First-principles data

When palladium hopping between interstitial positions in hexagonal gallium nitride (path: the lowest for long-range travel within one plane, charge +2) is calculated with r2SCAN (remark: a change of spin could lower the barrier; a rival form or path lies close; the supercell may bias an open shell's anisotropy; not checked against measurements), the migration barrier at a hydrostatic volumetric strain of -1.5% is 0.694 eV, the migration barrier at a hydrostatic volumetric strain of +1.5% is 0.572 eV, the hopping barrier for (001) biaxial strain of -2% is 0.627 eV, the hopping barrier for (001) biaxial strain of +2% is 0.545 eV, the migration energy at -1% strain under uniaxial stress along [100], most favorable orientation is 0.626 eV and the migration energy at +1% strain under uniaxial stress along [100], most favorable orientation is 0.613 eV. When migration of the In(Ti)–V(Ti) pair in rock-salt titanium nitride (path: the lowest for long-range travel) is calculated with PBEsol (remark: a rival form or path lies close; not checked against measurements), the migration barrier at a hydrostatic volumetric strain of -1.5% is 4.143 eV, the migration barrier at a hydrostatic volumetric strain of +1.5% is 3.778 eV, the Em at -2% biaxial (001) in-plane strain, most favourable orientation is 4.155 eV, the Em at +2% biaxial (001) in-plane strain, most favourable orientation is 3.394 eV, the migration energy at -1% strain under uniaxial stress along [100], most favorable orientation is 3.948 eV and the migration energy at +1% strain under uniaxial stress along [100], most favorable orientation is 3.836 eV. When nitrogen hopping between interstitial positions in MgO (magnesium oxide) (Fm-3m, cubic) (path: the lowest for long-range travel, charge +1) is calculated with r2SCAN (remark: the supercell may bias an open shell's anisotropy; not checked against measurements), the migration barrier at a hydrostatic volumetric strain of -1.5% is 2.379 eV, the migration barrier at a hydrostatic volumetric strain of +1.5% is 2.378 eV, the Em at -2% biaxial (001) in-plane strain, most favourable orientation is 2.236 eV, the Em at +2% biaxial (001) in-plane strain, most favourable orientation is 2.201 eV, the migration energy at -1% strain under uniaxial stress along [110], most favorable orientation is 2.374 eV and the migration energy at +1% strain under uniaxial stress along [110], most favorable orientation is 2.297 eV. We ran r2SCAN on Pt migration by the interstitial mechanism in beta-Ga2O3 (C2/m) (path: the lowest for long-range travel along one line, charge 0) (remark: not checked against measurements) and found that its migration barrier at a hydrostatic volumetric strain of -1.5% is 0.896 eV, its migration barrier at a hydrostatic volumetric strain of +1.5% is 0.815 eV, its hopping barrier for (001) biaxial strain of -2% is 0.910 eV, its hopping barrier for (001) biaxial strain of +2% is 0.764 eV, its migration energy at -1% strain under uniaxial stress along [100] is 0.866 eV and its migration energy at +1% strain under uniaxial stress along [100] is 0.843 eV. We ran PBEsol on nitrogen hopping between interstitial positions in alpha-tantalum (path: the lowest for long-range travel) (remark: this method missed its lab check) and found that its migration barrier at a hydrostatic volumetric strain of -1.5% is 1.594 eV, its migration barrier at a hydrostatic volumetric strain of +1.5% is 1.502 eV, its Em at -2% biaxial (110) in-plane strain, most favourable orientation is 1.604 eV, its Em at +2% biaxial (110) in-plane strain, most favourable orientation is 1.552 eV, its migration energy at -1% strain under uniaxial stress along [100], most favorable orientation is 1.553 eV and its migration energy at +1% strain under uniaxial stress along [100], most favorable orientation is 1.603 eV. When Ge migration by the interstitial mechanism in 3C-SiC (F-43m) (path: the lowest for long-range travel, charge +4) is calculated with r2SCAN (remark: not checked against measurements), the migration barrier at a hydrostatic volumetric strain of -1.5% is 4.081 eV, the migration barrier at a hydrostatic volumetric strain of +1.5% is 3.929 eV, the Em at -2% biaxial (001) in-plane strain, most favourable orientation is 3.970 eV, the Em at +2% biaxial (001) in-plane strain, most favourable orientation is 3.572 eV, the migration energy at -1% strain under uniaxial stress along [110], most favorable orientation is 4.001 eV and the migration energy at +1% strain under uniaxial stress along [110], most favorable orientation is 3.866 eV. When zinc hopping between interstitial positions in CuAu-type In0.5Ga0.5As (an ordered alloy, path: the lowest for long-range travel within one plane, charge +2) is calculated with r2SCAN (remark: a rival form or path lies close; not checked against measurements), the migration barrier at a hydrostatic volumetric strain of -1.5% is 0.702 eV, the migration barrier at a hydrostatic volumetric strain of +1.5% is 0.749 eV, the hopping barrier for (001) biaxial strain of -2% is 0.676 eV, the hopping barrier for (001) biaxial strain of +2% is 0.743 eV, the migration energy at -1% strain under uniaxial stress along [100] of the tetragonal cell, most favorable orientation is 0.713 eV and the migration energy at +1% strain under uniaxial stress along [100] of the tetragonal cell, most favorable orientation is 0.731 eV. When K migration by the interstitial mechanism in alpha-Al2O3 (R-3c) (path: the lowest for long-range travel within one plane, charge +1) is calculated with r2SCAN (remark: a rival form or path lies close; not checked against measurements), the migration barrier at a hydrostatic volumetric strain of -1.5% is 2.744 eV, the migration barrier at a hydrostatic volumetric strain of +1.5% is 2.803 eV, the hopping barrier for (001) biaxial strain of -2% is 2.327 eV, the migration energy at -1% strain under uniaxial stress along [100], most favorable orientation is 2.680 eV and the migration energy at +1% strain under uniaxial stress along [100], most favorable orientation is 2.795 eV.